EAM (force field) run on W₆Ag (space group R3̄, No. 148), (101̄0) face, 3.4 Å thick finished: surface energy γ = 2.26 J m-2